compound	symmetry	functional	remark	mixing energy relative to Rb<sub>4</sub>AuICl<sub>2</sub> and K<sub>4</sub>AuICl<sub>2</sub> in the P2/m structure [meV per atom]
monoclinic KRb₃AuICl₂	Pm	LDA	doubtful: it includes the strain energy of another functional's geometry	0.860